First-principles data

Calculations on the etch step (*Si)2GeCl2 + HCl(g) → (*Si)GeCl3 + *SiH (HCl breaking the Ge-Si back bond; once the site has reacted with 1 Cl2; Ge in place of the reacting Si atom) on Si(100)-(2×1):Cl with one Cl on each dimer atom (1.18 nm² cell) with transition-state theory on RPBE//r2SCAN+rVV10 (remark: r2SCAN+rVV10 missed its lab check on barriers; a lower path may exist; includes the strain of a crowded layer) yield a log10 r (r in s⁻¹ per free site) from the gas phase at 1 Torr, 25 °C of -31.2, a log10 r (r in s⁻¹ per free site) from the gas phase at 1 Torr, 250 °C of -16.7, a log10 r (r in s⁻¹ per free site) from the gas phase at 1 Torr, 600 °C of -8.9 and a log10 of the kinetic constant in s⁻¹ for the adsorbed molecule passing over the barrier at 25 °C of -24.2.

With transition-state theory on RPBE//r2SCAN+rVV10, we obtain for the etch step (*Ge)(*GeH)2GeH + H2O(g) → (*Ge)(*GeH)2Ge(OH) + H2(g) (H2O replacing H) on Ge(110), with one H on each top Ge atom (1.36 nm² cell) (remark: r2SCAN+rVV10 missed its lab check on barriers) a log₁₀ of the barrier-crossing rate (s⁻¹ per free site) from the gas phase at 25 °C and 1 Torr of -29.1, a log₁₀ of the barrier-crossing rate (s⁻¹ per free site) from the gas phase at 250 °C and 1 Torr of -15.5 and a log₁₀ of the barrier-crossing rate (s⁻¹ per free site) from the gas phase at 600 °C and 1 Torr of -8.1.

With transition-state theory on RPBE//r2SCAN+rVV10, we obtain for the etch step (*O)SiF3 + HF(g) → *OH + SiF4(g) (HF breaking the last Si-O back bond; once the site has reacted with 1 HF) on α-quartz SiO$_2$(0001) with 9.7 Q2 silanols (OH groups) per nm² (1.44 nm² cell) (remark: r2SCAN+rVV10 missed its lab check on barriers; a higher saddle may lie on the way) a log10 r (r in s⁻¹ per free site) from the gas phase at 1 Torr, 25 °C of -24.5, a log10 r (r in s⁻¹ per free site) from the gas phase at 1 Torr, 250 °C of -13.4 and a log10 r (r in s⁻¹ per free site) from the gas phase at 1 Torr, 600 °C of -7.4.

Calculations on the reaction SiF4(g) → SiF3* + F* (dissociative adsorption; SiF3 goes to the C atom and F to the Si atom) at two bonded surface atoms (bare Si and bare C) on otherwise H-covered 4H-SiC(11-20) (1.07 nm² cell) with transition-state theory on r2SCAN+rVV10 (remark: this method missed its lab check on barriers) yield a log10 r (r in s⁻¹ per free site), from the gas phase at 1 Torr and 1100 °C of 2.6, a log10 r (r in s⁻¹ per free site), from the gas phase at 1 Torr and 1350 °C of 2.6 and a log10 r (r in s⁻¹ per free site), from the gas phase at 1 Torr and 1600 °C of 2.6.